DFT results

Formula; System; Theory; Remark; Result
hydroxylated bixbyite In2O3(111), with 3.4 bridging OH per nm²; reaction O-H* + GaMe3 → O-GaMe2* + CH4 (first ligand exchange), 1.78 nm² cell; ωB97M-V//r2SCAN+rVV10; not checked against measurements; "adsorption energy before reaction (negative if bound) -1.54 eV; reaction energy (from the separated reactants to the separated products) -1.43 eV; reaction energy (from the separated reactants to the separated products, at the best site found) -2.05 eV; reaction energy (from the separated reactants to the adsorbed products, before desorption) -1.66 eV; desorption energy of the gaseous product 0.23 eV"
α-cristobalite SiO2(101) with 4.9 single silanols per nm²; "reaction O-Mn(C5H5)* + NH3 → O-Mn(NH2)* + CpH (co-reactant's ligand exchange; following O-H* + MnCp2 → O-Mn(C5H5)* + CpH; the grafted Mn is bonded to one O and one OH of the surface), 1.63 nm² cell"; r2SCAN+rVV10; "not checked against measurements; the reference surface isn't in its lowest form"; "adsorption energy before reaction (negative if bound) -0.99 eV; reaction energy (from the separated reactants to the separated products) 0.51 eV; reaction energy (from the separated reactants to the adsorbed products, before desorption) -0.19 eV; desorption energy of the gaseous product 0.70 eV"
otherwise clean GaN(112̄0) surface; "reaction H2O(g) + C2H5* → OH* + C2H6(g) (exchange with a surface group; the molecule's H atom bonds to the surface group's C atom, and the rest of the molecule stays on the surface) at a surface Ga atom, H on an adjacent N, 1.14 nm² surface cell"; r2SCAN+rVV10; not checked against measurements; "adsorption energy before reaction (negative if bound) -1.56 eV; reaction energy (from the separated reactants to the separated products) -0.21 eV; reaction energy (from the separated reactants to the separated products, at the best site found) -0.97 eV; reaction energy (from the separated reactants to the adsorbed products, before desorption) -0.76 eV; desorption energy of the gaseous product 0.55 eV"
GaF3(01-12) with one added GaF3 unit; ligand transfer F* + Si(CH3)4 → CH3* + SiF(CH3)3, which hands CH3 to the added Ga atom (originally bonded to 6 F), 2.01 nm² cell; HSE06-D3(BJ)//r2SCAN+rVV10; not checked against measurements; "adsorption energy before reaction (negative if bound) -0.94 eV; reaction energy (from the separated reactants to the separated products, in the surface's lowest form found) -1.16 eV"
GaAs(110) clean surface; "reaction Ga(CH3)3(g) → Ga(CH3)2* + CH3* (dissociative adsorption; Ga(CH3)2 goes to the P atom and CH3 to the Ga atom) at two bonded surface atoms (bare Ga and bare P), periodic surface cell, 1.35 nm²"; rev-vdW-DF2//r2SCAN+rVV10; not checked against measurements; "adsorption energy before reaction (negative if bound) -0.88 eV; reaction energy (from the separated reactants to the product) -1.33 eV"
O-precovered Pt(111) (quarter monolayer, fcc hollows, 2×2); etch step HCl(g) → Cl (on 1 Pt) + H (on 1 O) (HCl splitting its H-Cl bond, starting over Pt and O), 1.07 nm^2 surface supercell; r2SCAN+rVV10; "not checked against measurements; its electronic state is in doubt"; "adsorption energy before reaction (negative if bound) -0.46 eV; reaction energy (from the separated reactants to the product) -1.01 eV"
Ti(0001) clean surface; reaction WCl5 → WCl4* + Cl* (dissociative adsorption), periodic surface cell, 1.19 nm²; RPBE//r2SCAN+rVV10; "not checked against measurements; its electronic state is in doubt; may bind too weakly, as it quenches the slab's magnetism in r2SCAN+rVV10; r2SCAN+rVV10's magnetism here may be an artefact"; adsorption energy before reaction (negative if bound) -5.72 eV
TiN(111) where the next N layer is entirely NH; reaction N-H* + Ti(OiPr)4 → N-Ti(OiPr)3* + iPrOH (first ligand exchange), periodic surface cell, 0.93 nm²; rev-vdW-DF2//r2SCAN+rVV10; not checked against measurements; "adsorption energy before reaction (negative if bound) -1.15 eV; reaction energy (from the separated reactants to the separated products) -0.11 eV; reaction energy (from the separated reactants to the separated products, at the best site found) -0.76 eV; reaction energy (from the separated reactants to the adsorbed products, before desorption) -0.24 eV; desorption energy of the gaseous product 0.13 eV"
clean Si(111)-(2×2) adatom reconstruction; "reaction PH2C(CH3)3(g) → PH2* + C(CH3)3* (dissociative adsorption; PH2 goes to the Si rest atom and C(CH3)3 to the Si adatom) at an adatom and the nearest rest atom (bare Si and bare Si), periodic surface cell, 1.54 nm²"; HSE06-D3(BJ)//r2SCAN+rVV10; "not checked against measurements; the surface has already gained unpaired spins"; adsorption energy before reaction (negative if bound) -1.50 eV
LiF (100); ligand transfer F* + GaCl3 → Cl* + GaFCl2, which hands Cl to a top Li atom (originally bonded to 5 F), 1.18 nm^2 surface supercell; r2SCAN+rVV10; not checked against measurements; "adsorption energy before reaction (negative if bound) -1.34 eV; reaction energy (from the separated reactants to the separated products, in the surface's lowest form found) 0.64 eV"
β-Si₃N₄(0001) with respective NH₂ and NH surface densities of 6.0 and 6.0 nm⁻²; reaction N-H* + Ge(OEt)4 → N-Ge(OEt)3* + EtOH (first ligand exchange), slab area 1.50 nm² per cell; RPBE//r2SCAN+rVV10; not checked against measurements; "adsorption energy before reaction (negative if bound) 1.14 eV; reaction energy (from the separated reactants to the separated products) 0.39 eV; reaction energy (from the separated reactants to the separated products, at the best site found) 0.31 eV; reaction energy (from the separated reactants to the adsorbed products, before desorption) 0.83 eV; desorption energy of the gaseous product -0.44 eV"
hexagonal La₂O₃(0001) hydroxylated to 10.0 OH/nm²; "reaction O-AlCl2* + H2O → O-AlCl(OH)* + HCl (co-reactant's ligand exchange; following O-H* + AlCl3 → O-AlCl2* + HCl; the grafted Al is bonded to one O and one OH of the surface), periodic surface cell, 1.20 nm²"; RPBE//r2SCAN+rVV10; not checked against measurements; adsorption energy before reaction (negative if bound) -0.27 eV
bare GaAs(110) surface; reaction WF6 → WF5* + F* (dissociative adsorption), periodic surface cell, 1.35 nm²; HSE06-D3(BJ)//r2SCAN+rVV10; not checked against measurements; "adsorption energy before reaction (negative if bound) -0.57 eV; reaction energy (from the separated reactants to the product) -0.44 eV"
LaF₃ (0001); ligand transfer F* + CCl4 → Cl* + CFCl3, which hands Cl to a top La atom (originally bonded to 9 F), 1.33 nm^2 surface supercell; rev-vdW-DF2//r2SCAN+rVV10; not checked against measurements; adsorption energy before reaction (negative if bound) -0.44 eV
(001)-oriented tetragonal SrTiO₃ with a clean SrO-terminated surface; etch step CH2F2(g) → CH2F (on 1 O and 1 Sr) + F (on 2 Sr), with the surface's Ti-O and Sr-O parted (CH2F2 breaking its C-F bond), 1.21 nm^2 surface supercell; RPBE//r2SCAN+rVV10; not checked against measurements; "adsorption energy before reaction (negative if bound) -0.08 eV; reaction energy (from the separated reactants to the product) -2.06 eV"
GaSb(110) clean surface; "reaction Ga(C2H5)3(g) → Ga(C2H5)2* + C2H5* (dissociative adsorption; Ga(C2H5)2 goes to the Sb atom and C2H5 to the Ga atom) at two bonded surface atoms (bare Ga and bare Sb), periodic surface cell, 1.58 nm²"; rev-vdW-DF2//r2SCAN+rVV10; not checked against measurements; "adsorption energy before reaction (negative if bound) -0.97 eV; reaction energy (from the separated reactants to the product) -1.18 eV"